DFT results

* SnZn3O4 (P3m1): GGA-PBEsol lattice parameter along the a axis 3.280 angstrom, c 11.37 angstrom, crystal density 5.938 g/cm^3, nearest-neighbor distance averaged over all atoms 2.008 angstrom, average nearest-neighbor distance around Sn (CN = 4) 2.317 angstrom
* AgBiS2 (R-3m, No. 166): GGA-PBEsol lattice parameter along the a axis 4.127 angstrom, c 22.71 angstrom, crystal density 5.665 g/cm^3, nearest-neighbor distance averaged over all atoms 2.432 angstrom, shortest interatomic distance 2.308 angstrom [experiment: AgBiS2 (matildite, P-3m1): density 6.99 g/cm³ (calculated from X-ray cell)]
* Hf4ZrNbN6 (P3m1, No. 156), substitutional Pb impurity at the Hf site (site 1 of 4), x_Pb = 8.33%: r2SCAN meta-GGA lattice parameter along the a axis 3.218 angstrom, c 15.77 angstrom, average nearest-neighbor distance at the 6-coordinate dopant site 2.484 angstrom, relative change in volume per atom 2.720 %
* HfNbGe4 (F222, No. 22): GGA-PBE lattice parameter along the a axis 5.154 angstrom, lattice parameter b 8.841 angstrom, c 9.041 angstrom, crystal density 9.060 g/cm^3, nearest-neighbor distance averaged over all atoms 2.691 angstrom, average nearest-neighbor distance around Hf (CN = 10) 2.864 angstrom